Simulation summary

* hydroxylated α-Al2O3(0001) (5.1 terminal OH/nm², 5.1 bridging OH/nm²), C atom (bonded to 2 H, O and C) of intact adsorbed EtOH, coverage 0.73 × 10¹⁴ cm⁻²: r2SCAN ΔSCF on r2SCAN+rVV10 geometries (remark: not checked against measurements; a bond of the surface opens) core-level C 1s binding-energy shift relative to C bonded to 2 H, O and C in gaseous EtOH 0.99 eV, initial-state part of the C 1s shift (relative to C bonded to 2 H, O and C in gaseous EtOH) 2.02 eV, final-state (screening) part of the C 1s shift (relative to C bonded to 2 H, O and C in gaseous EtOH) -1.03 eV
* bare Ru(0001), C atom (bonded to H and 2 C, and to Ru of the surface) of intact adsorbed 2,2,6,6-tetramethyl-3,5-heptanedione (enol), coverage 0.63 per nm²: r2SCAN ΔSCF on r2SCAN+rVV10 geometries (remark: not checked against measurements) core-level C 1s binding-energy shift (relative to C bonded to H and 2 C in gaseous Hthd, after adding the adsorbate-free surface's work function) -0.48 eV, initial-state part of the C 1s shift (relative to C bonded to H and 2 C in gaseous Hthd, after adding the adsorbate-free surface's work function) 2.28 eV, final-state (screening) part of the C 1s shift (relative to C bonded to H and 2 C in gaseous Hthd, after adding the adsorbate-free surface's work function) -2.76 eV
* a-InGaZnO4 with OH coverage of 6.9 nm⁻², C atom (in C4H12N2Sn; bonded to 3 H and N; one of 4 alike) of the adsorbed product of the step O-H* + O-Sn(NMe2)3* → (O)2Sn(NMe2)2* + HNMe2 (earlier: Sn(NMe2)4 binds at O-H and loses NMe2 as HNMe2), coverage 0.86 × 10¹⁴ cm⁻²: HSE06 ΔSCF on r2SCAN+rVV10 geometries (remark: not checked against measurements; one small patch, and a learned potential made the glass; the surface is metastable, as it has a lower form; the product may have lower forms) ΔEB(C 1s) vs. gas-phase Sn[N(CH3)2]4 (C bonded to 3 H and N) -0.99 eV
* hydroxylated anatase TiO2(001), with 4.7 terminal OH per nm², C atom (in C9H21O3Ti; bonded to 3 H and C; one of 6 alike) of the adsorbed product of the step O-H* + Ti(OiPr)4 → O-Ti(OiPr)3* + iPrOH, coverage 0.78 per nm²: PBEsol ΔSCF on r2SCAN+rVV10 geometries (remark: not checked against measurements; the real surface's full reconstruction is left out; the product may have lower forms) core-level C 1s binding-energy shift (relative to C bonded to 3 H and C in gaseous Ti(OiPr)4) -0.42 eV